DFT results

According to PBE, pyrite-type GeO2 has a ΔEf of -1.37 eV per atom. Experiment gives GeO2 (phase not stated) a formation enthalpy of -538 kJ/mol (298 K).

According to PBE+D3(BJ), the Zr(i)^{0} defect in rhombohedral HfZrN2Cl2 (space group #160) (24-site supercell) (remark: doubtful: the moment doesn't fit the electron count, so bands are partly filled on this k-mesh) has a net spin magnetic moment per cell of 2.495 Bohr magnetons and a largest atomic spin magnetic moment of 1.291 Bohr magnetons.

At the PET-OMat-S (machine-learned potential) level, trigonal CuZnSSe (space group #156) shows a min. optical phonon freq. at Γ (imag. as negative) of 61.65 cm⁻¹.

At the PBEsol level, monoclinic HfSn2N4 (space group #11) shows an effective mass of electrons of 0.29 m_e.

According to PBE, the (110) surface of AuGa2 (space group Fm-3m) (8.8 Å film) has a work function Φ of 4.36 eV.

At the MS2 level, the (110) monoclinic NaOH surface (space group #11) (9.4-Å-thick slab) shows an ionization potential (IP) of 4.44 eV.

At the PBEsol level, the Mn(Zn) defect (site 2 of 4) in trigonal MgCdZn4O6 (space group #156) (6.25% Mn-doped) (remark: doubtful: the moment doesn't fit the electron count, so bands are partly filled on this k-mesh) shows a calculated electronic gap between occupied and empty levels of 0.000 eV.

At the revTPSS level, orthorhombic InGaP2 (space group #38) (remark: doubtful: it includes the strain energy of another functional's geometry) shows a ΔEf of -0.24 eV per atom.

According to PBE, the (0001) surface of Sr3CrN3 (space group P63/m) (13.1 Å film) (remark: doubtful) has an E_surf of 0.62 J m-2.

At the LDA level, orthorhombic CoB (space group #62) (remark: doubtful) shows a DOS within ~0.2 eV of EF of 0.169 states/eV per atom.

According to HSE06@PBE, a thin (110)-oriented layer of Na2Se (thickness ≈ 10 Å) has a calculated Eg (direct) of 2.904 eV.

According to PBE+D3, monoclinic GeSiO4 (space group #14) has a calculated E_gap of 2.67 eV.

At the PBEsol level, orthorhombic Ta2VC3 (space group #71) shows a V/N of 10.3 Å³ per atom.

At the MACE-MPA-0+D3(BJ) (machine-learned potential) level, HfGeO4 (space group Cmmm) shows a min. optical phonon freq. at Γ (imag. as negative) of 121.2 cm⁻¹.

At the PBEsol level, the (110) surface of TiGeSi (space group F222) (6.3 Å film) shows a nearest-neighbor distance averaged over all atoms of 2.456 Å, a z_max − z_min of the slab's atomic positions of 5.934 Å and a minimum interatomic distance of 2.407 Å.

At the BLYP+D3 level, the (11-20) rhombohedral GaAl3Sb4 surface (space group #160) (6.5-Å-thick slab) shows a CBM depth below vacuum of 4.28 eV.

According to PBE, the (110) surface of Mo2Cr (space group I4/mmm) (10.9 Å film) (remark: doubtful) has a work function Φ of 4.52 eV.

At the SevenNet-l3i5 (machine-learned potential) level, the Ga(Zn) defect in rhombohedral Zn3Al2S6 (space group #146) (on 1 of 9 sublattice sites) shows a substitutional energy of 0.59 eV.

According to RPBE+D3, the (11-20) rhombohedral Ga2PSb surface (space group #166) (3.7-Å-thick slab) (remark: doubtful: it includes the strain energy of another functional's geometry) has an E_surf of 0.55 J m-2.

At the PBE level, the Ga(Cd) defect in trigonal CdZn3S4 (space group #156) (on 1 of 4 sublattice sites) shows a unit-cell parameter a of 3.905 Å, a c-axis lattice parameter of 13.02 Å, an average nearest-neighbor distance at the 4-coordinate dopant site of 2.453 Å and a lattice volume change on a per-atom basis of -0.298 %.

At the PET-OMat-S (machine-learned potential) level, rhombohedral K3ZnHg2Sb3 (space group #155) shows a polycrystalline shear wave velocity of 1.595 km s⁻¹ and a θD from the mean sound velocity of 160.5 K.

According to PBEsol, the (010) orthorhombic VW surface (space group #65) (4.4-Å-thick slab) has an E_surf of 3.24 J m-2.

According to PBE+D3(BJ), monoclinic SnGeBi4Se8 (space group #8) (remark: doubtful: the gap is so narrow that the bands may be crossed or inverted) has a calculated E_gap of 0.14 eV.

At the HSE06 level, TiSiO4 (space group I-4) shows a calculated E_gap of 5.81 eV.

At the PBE+rVV10L+U level, an ultrathin sheet of CrOBr shows an ionization potential (IP) of 6.39 eV.

At the PBEsol level, the (100) tetragonal SrGa4 surface (space group #139) (4.4-Å-thick slab) shows an E_surf of 0.83 J m-2.

According to PBE, the (010) surface of TiPdSi2 (space group P21/m) (5.3 Å film) has a work function Φ of 4.47 eV.

At the PBE level, the (100) α-RbAlF4 surface (space group #127) (7.8-Å-thick slab) shows an ionization potential (IP) of 7.41 eV.

According to optB88-vdW, a neutral Te vacancy (site 1 of 3) in a sheet of Bi2Sb2S3Te3 (20-atom cell, from the pure elements) (remark: doubtful: it includes the strain energy of another functional's geometry) has a formation energy of 1.58 eV.

According to PBEsol, the V(Hf)^{0} defect (site 2 of 2) in tetragonal Hf2GeSiO8 (space group #119) (48-atom cell, chemical potentials of the pure elements) has a formation energy of 18.55 eV.

According to rev-vdW-DF2, an ultrathin sheet of orthorhombic GeC (space group #44) (layer count 2) has a nearest-neighbor distance averaged over all atoms of 1.850 Å, a distance between the outermost atomic planes of 16.06 Å and an avg. interlayer spacing of 9.962 Å.

According to LDA, triclinic Ge3Si (space group #1) has a calculated maximum bandgap in the neighbourhood of the Fermi energy of 0.310 eV and a calculated electronic gap between occupied and empty levels of 0.310 eV.